Simulation summary

a bilayer of MoSiGeN4 (N-Si-N-Mo-N-Ge-N from the bottom) on WSi2N4 in AbBcBbA AcCbCcA stacking, sites lettered from the bottom, anions in capitals, strained to a common lattice by rev-vdW-DF2 (remark: not checked against measurements) => relative stacking energy, referenced to AbBcBbA BaAcAaB 79.09 meV per unit cell, van der Waals gap (distance between facing atomic planes) 3.476 Å, dipole potential step (upper vacuum relative to lower vacuum) -570.2 mV